Computed values

[r²SCAN+rVV10] H-terminated Si(111) (apart from the reaction site), band of the Si-H stretch of SiH bonded to three Si (one mode per cell) at the reacting site after the step SiH4(g) → SiH3* + H* (at two neighbouring top atoms (bare Si and bare Si)), 1.2 nm² cell (remark: not checked against measurements; this method's intensities are noisy on Si and Ge, and weak ones by twofold or more; the product may have lower forms): infrared intensity per cell for polarization perpendicular to the surface = 10 km/mol
[r²SCAN+rVV10] β-Si3N4(0001) with 6.0 NH2 and 6.0 NH per nm², band of the Mo-C stretch of C bonded to Mo and O (the lower in wavenumber of 2 such; one mode per cell) at the reacting site after the step Mo(CO)6 → Mo(CO)5* + CO, 1.5 nm² cell (remark: not checked against measurements; the product may have lower forms): infrared intensity per cell for polarization perpendicular to the surface = 0.7 km/mol
[GGA-PBEsol] OH-terminated α-Al2O3(0001) with 15.3 bridging OH nm⁻², band of the symmetric C-H stretch of CH3 bonded to Si (3 modes per cell) at the reacting site after the step O-H* + SiMe3Cl → O-SiMe3* + HCl, 1.4 nm² cell (remark: not checked against measurements; the product may have lower forms): infrared intensity per cell for polarization perpendicular to the surface = 8.2 km/mol
[rev-vdW-DF2] Ge(100)-(2×1), with one OH and one H on each dimer, and every OH on the same side of the row, band of the symmetric C-H stretch of CH2 bonded to C and N (2 modes per cell) at the reacting site after the step O-H* + Hf(NEtMe)4 → O-Hf(NEtMe)3* + HNEtMe, 1.3 nm² cell (remark: not checked against measurements; the product may have lower forms): infrared intensity per cell for polarization perpendicular to the surface = 14 km/mol
[rev-vdW-DF2] a-SiO2 with 4.1 surface OH sites per nm², band of the Si-O stretch of OH bonded to Si (mixed with the motion of the slab's own bonds; symmetric Si-O stretch of OH bonded to Si; 4 modes per cell) at the reacting site before the step O-H* + HfCl4 → O-HfCl3* + HCl, 1.5 nm² cell (remark: not checked against measurements; one small patch, and a learned potential made the glass): infrared intensity per cell for polarization perpendicular to the surface = 250 km/mol
[GGA-PBEsol] hydroxylated monoclinic HfO2(-111) with terminal and bridging OH densities of 2.3 and 2.3 nm⁻² respectively, band of the Zn-C stretch of CH2 bonded to C and Zn (one mode per cell) at the reacting site after the step O-H* + ZnEt2 → O-ZnEt* + C2H6, 1.3 nm² cell (remark: not checked against measurements; the product may have lower forms): infrared intensity per cell for polarization perpendicular to the surface = 1.6 km/mol
[rev-vdW-DF2] clean Si0.5Ge0.5(001)-2×1, band of the antisymmetric deformation of SiH3 bonded to Si (2 modes per cell) at the reacting site after the step SiH4(g) → SiH3* + H* (at the two atoms of one dimer (bare Si and bare Si)), 2.5 nm² cell (remark: not checked against measurements; the product may have lower forms): infrared intensity per cell for polarization perpendicular to the surface = 3.3 km/mol
[r²SCAN+rVV10] clean GaN(0001)-2×2 with Ga adatoms, band of the antisymmetric stretch of H bonded to two Ga (mixed with the symmetric stretch of H bonded to two Ga; one mode per cell) at the reacting site after the step H2O(g) → OH* + H* (at an adatom and the nearest rest atom (bare Ga and bare Ga)), 1.0 nm² cell (remark: not checked against measurements; the product may have lower forms): infrared intensity per cell for polarization perpendicular to the surface = 11 km/mol